In-Ga-Zn oxide (amorphous, 2:3:1 metal atomic ratio), Ga atom (bonded to 4 O; 2.78 Å from the defect) at interstitial H (charge -1; as a hydroxyl; nearest metals Ga at 2.6 Å, Ga at 2.6 Å, Ga at 2.8 Å, Ga at 3.4 Å and Zn at 3.4 Å) | HSE06 on r2SCAN geometries (remark: such values missed their lab check; a learned potential made the glass; it may ionize in a larger cell; metals trap two of the electrons, and in HSE06 such forms are almost never as stable as charge +1) | ⁷¹Ga QCC (C_Q) 15.5 MHz
In-Ga-Zn oxide (amorphous, 3:1:2 metal atomic ratio), In atom (bonded to 6 O; 3.85 Å from the defect) at an O vacancy holding one H (charge -1; as H on metal; the missing O was bonded to 1 In and 3 Zn; nearest metals Zn at 1.7 Å, Zn at 1.9 Å, In at 2.0 Å, Zn at 2.1 Å and Zn at 3.3 Å) | r2SCAN (remark: such values missed their lab check, which had only other elements; a learned potential made the glass; it may ionize in a larger cell; metals trap two of the electrons, and in HSE06 such forms are almost never as stable as charge +1) | ¹¹⁵In nuclear quadrupole coupling constant (C_Q) 176 MHz | electric field gradient asymmetry parameter 0.44
NH$_3$ adlayer on the Ir(100) surface, supercell area of 1.19 nm² | rev-vdW-DF2 | work function at an adsorbate density of 0.8 nm⁻² 4.90 eV | adsorbate Bader charge, averaged over the adlayer, at 0.8 adsorbates/nm² 0.23 e | work function at an adsorbate density of 3.4 nm⁻² 3.01 eV | adsorbate Bader charge, averaged over the adlayer, at 3.4 adsorbates/nm² 0.17 e | work function at an adsorbate density of 5.0 nm⁻² 2.46 eV | adsorbate Bader charge, averaged over the adlayer, at 5.0 adsorbates/nm² 0.10 e
In-Ga-Zn oxide (amorphous, 2:1:2 metal atomic ratio), O atom (bonded to 1 In and 2 Zn; to 1 In, 1 Ga and 2 Zn without the defect; 3.25 Å from the defect) at an O vacancy (charge 0; the missing O was bonded to 1 Ga and 3 Zn; nearest metals Zn at 1.2 Å, Ga at 1.9 Å, Zn at 2.3 Å, Zn at 2.6 Å and Zn at 3.6 Å) | r2SCAN (remark: such values missed their lab check; a learned potential made the glass) | ¹⁷O C_Q -2.55 MHz | electric field gradient asymmetry parameter 0.63
β-gallium sesquioxide [C2/m], vanadium incorporated on the Ga sublattice, Ga_oct site, defect charge +2 | PBEsol | on-site force constant of V along the softest direction 23.0 eV/Å² | on-site force constant of V along the intermediate principal axis 25.2 eV/Å² | largest eigenvalue of the on-site force-constant matrix of V 32.5 eV/Å²
monoclinic HfO2 [P21/c], Nb on Hf's site next to interstitial H, net spin 1 μB at charge +1 and 0 μB at charge 0, in a metastable form at charge +1 | r2SCAN (remark: this method missed its lab check) | (1+/0) level relative to the valence band maximum 2.54 eV | (1+/0) level's depth below the conduction band minimum 2.04 eV
monoclinic zirconium(IV) oxide [P2$_1$/c], defect pair of Nb incorporated on the Zr sublattice and F incorporated on the O sublattice, q = 0, S = 1, 3-coordinate O site, mean O–Zr distance 2.09 Å, near-C1 symmetry | r2SCAN on HSE06 geometries | combined contribution of all fluorine atoms to the net spin magnetisation 0.06 electrons | combined contribution of all niobium atoms to the net spin magnetisation 1.44 electrons | combined contribution of all oxygen atoms to the net spin magnetisation 0.36 electrons | combined contribution of all zirconium atoms to the net spin magnetisation 0.14 electrons
reaction AlH(CH$_3$)$_2$* → AlH(CH$_3$)* + CH$_3$* on Al/Rh-terminated RhAl(110) precovered with 5.9 Cl per nm², supercell area of 1.01 nm² | r2SCAN+rVV10//rev-vdW-DF2 (remark: the same calculation in rev-vdW-DF2 missed its lab check on clean surfaces' barriers; the layer rearranges into a higher form than its reference, and a lower one may exist; no saddle, and the path may rise further) | maximum energy along the proposed path relative to the separately adsorbed products 0.42 eV | maximum energy along the proposed reaction path, relative to the gas-phase reactant -2.14 eV
V_O–2H complex near the a-Al$_2$O$_3$/β-Ga$_2$O$_3$($\bar{2}$01) interface, at a depth of 3.3 Å inside the β-Ga$_2$O$_3$, measured from interface 1 | TASK (remark: one site in one model; includes a wider rearrangement of the stack; its depth differs with its charge; the same calculation in HSE06 missed its lab check) | defect transition energy (+2/0) measured upward from the top of the β-Ga$_2$O$_3$ valence band 3.40 eV
AuAl [P21/m], rearranged defect that replaces one Al with Cl, cell with β = 92° | PBEsol (remark: not checked against measurements) | formation energy referenced to Cl_Al, for the Wyckoff 2e Al site with nearest-neighbor Au at 2.61 Å -0.21 eV | formation energy referenced to Cl_Al, for the Wyckoff 2e Al site with nearest-neighbor Au at 2.59 Å -0.24 eV
amorphous oxide of Ga and Zn in the atomic ratio 1:2, O atom (bonded to 1 Ga and 3 Zn at 1.87 to 2.13 Å) (the higher in coupling of 2 such), quenched, defect-free, sample ID 7 | LAK on r2SCAN geometries (remark: such values missed their lab check; a learned potential made the glass) | ¹⁷O C_Q 3.50 MHz
α-quartz SiO2(0001) with 9.7 F per nm², etch step (*O)2SiF2 + ClF3(g) → (*O)SiF3 + *OClF2 (ClF3 breaking the Si-O back bond), 1.44 nm² cell | RPBE//r2SCAN+rVV10 (remark: not checked against measurements) | ΔE$_{rxn}$ (separated reactants → product, most favourable site found) 1.55 eV
amorphous In-Ga-Zn oxide (In:Ga:Zn = 1:1:2), In atom (bonded to 5 O; to 6 O without the defect; 2.44 Å from the defect) at an O vacancy (charge 0; the missing O was bonded to 2 In and 2 Zn; nearest metals Zn at 1.6 Å, In at 1.9 Å, In at 2.4 Å, Zn at 2.6 Å and Ga at 3.3 Å) | HSE06 on r2SCAN geometries (remark: such values missed their lab check, which had only other elements; a learned potential made the glass) | ¹¹⁵In nuclear quadrupole coupling constant (C_Q) 151 MHz
amorphous In-Ga-Zn oxide (In:Ga:Zn = 1:3:6), O atom (bonded to 1 Ga and 3 Zn; 3.42 Å from the defect) at interstitial H (charge +1; as a hydroxyl; nearest metals Zn at 2.5 Å, Zn at 2.5 Å, Zn at 2.6 Å, Ga at 3.1 Å and In at 3.6 Å) | LAK on r2SCAN geometries (remark: such values missed their lab check; a learned potential made the glass; includes a lasting rearrangement of the glass; the sign means little, as η is near 1) | ¹⁷O C_Q -2.38 MHz
B/Gd co-doped rocksalt AlN with 4.17% B and 4.17% Gd on the cation sites, zero stress, one Al$_{44}$B$_2$Gd$_2$N$_{48}$ special quasirandom structure (SQS) | r2SCAN+rVV10 (remark: this method missed its lab check) | relative energy (wurtzite phase = 0) 376.8 meV per formula unit
protolysis of Ir(acac)(CO)$_2$ by CH$_3$SH in the gas phase, giving Ir(CH$_3$S)(CO)$_2$ and Hacac, Hacac: acetylacetone (enol), acac: acetylacetonate | ωB97X-D3(BJ) | length of the new iridium–sulfur bond in the first reaction product 2.28 Å | BO_Mayer(Ir–S) of the new bond in product 1 0.85 | first product's Hirshfeld charge on iridium 0.00 e | H-O bond length in the second product (bond formed by the reaction) 1.01 Å | Mayer bond order of the new H-O bond in the second product 0.86
gas-phase protolysis Ir(acac)(cod) + CH3CH(CH3)OH → Ir(CH3CH(CH3)O)(cod) + Hacac, Hacac: acetylacetone (enol), acac: acetylacetonate, cod: 1,5-cyclooctadiene | ωB97M-V//ωB97X-D3(BJ) (remark: this method missed its lab check on transition metals' reaction enthalpies) | ΔH$_{rxn}$ at 298 K 137.6 kJ/mol | ΔG$_{rxn}$ (100 °C, 1 bar) 135.2 kJ/mol | ΔG$_{rxn}$ (200 °C, 1 bar) 134.6 kJ/mol | ΔG$_{rxn}$ (300 °C, 1 bar) 134.1 kJ/mol | ΔG$_{rxn}$ (400 °C, 1 bar) 133.5 kJ/mol
a-InGaZnO$_4$, one N2 molecule, at the minimum-energy site of one simulation cell, centre 2.12 Å from the closest atom of the guest-free glass, closest contact N···Zn = 2.06 Å | r2SCAN on r2SCAN+rVV10 geometries (remark: not checked against measurements; a learned potential made the glass; bonds of the glass change) | solution energy (relative to the free gas, negative if bound) 1.38 eV
surface reaction SiClF$_2$_ads → SiF$_2$_ads + Cl_ads on Ti$_5$Si$_3$(0001), Si/Ti termination | harmonic transition-state theory on RPBE//rev-vdW-DF2 (remark: the program warned about an electronic state) | log10 of the forward rate coefficient in s⁻¹ at 200 °C 4.0 | log10 of the forward rate coefficient in s⁻¹ at 300 °C 5.5 | log10 of the forward rate coefficient in s⁻¹ at 400 °C 6.5 | log10 of the reverse rate constant in s⁻¹ at 300 °C, per site at unit coverages -2.3
GaN(0001), with three Cl for every four top Ga atoms, etch step *GaCl2 + HCl(g) → *GaCl2-Cl + H (on 1 N), where Cl is shared with Ga and Ga (HCl splitting its H-Cl bond), 1.05 nm² cell | RPBE//r2SCAN+rVV10 (remark: not checked against measurements; the polar slab has an unscreened field) | initial-state adsorption energy E$_{ads}$ (negative values indicate binding) 0.05 eV | reaction energy referenced to the separated reactants 2.03 eV
gas-phase ligand exchange SiH(CH3)3 + Si(CH3)3(N(CH3)2) → SiH(CH3)2(N(CH3)2) + Si(CH3)4 | PBE0-D3(BJ)//ωB97X-D3(BJ) (remark: not checked against measurements) | ΔH$_{rxn}$ at 298 K 0.5 kJ/mol
In-Ga-Zn oxide (amorphous, 3:2:1 metal atomic ratio), O atom (bonded to 1 In and 2 Ga at 1.83 to 2.09 Å), quenched, defect-free, sample ID 3 | r2SCAN with semicore states (remark: such values missed their lab check; a learned potential made the glass) | ¹⁷O C_Q 4.41 MHz
C [Fd-3m], Zn on C's site, charge 0, spin 1, about C2v symmetry, nucleus: C with 4 C at 1.54 to 1.55 Å, 2.53 Å from the atom with the most spin, mean of 2 alike | PBEsol on HSE06 geometries | ¹³C Fermi contact term a 2.34 MHz | b(¹³C) (where A∥ = a + 2b) -0.51 MHz | Voronoi atomic spin population ρ 0.011 electrons
solid La(C12H22NO2)3 (C12H22NO2 has SMILES CCC(C=C([O-])C(C)(C)C)=NCCOC), molecular crystal, space group P-1, 2 formula units per primitive cell, hypothetical packing copied from the Nd analogue | r2SCAN-D4//rev-vdW-DF2 (remark: the same calculation in rev-vdW-DF2 missed its lab check on differences between like compounds) | static sublimation energy without vibrational contributions 161.1 kJ/mol | Δ$_{sub}$H at 298 K (approximated by static Δ$_{sub}$E − 2RT) 156.2 kJ/mol | D4 term of the sublimation energy excluding zero-point and thermal effects 121.4 kJ/mol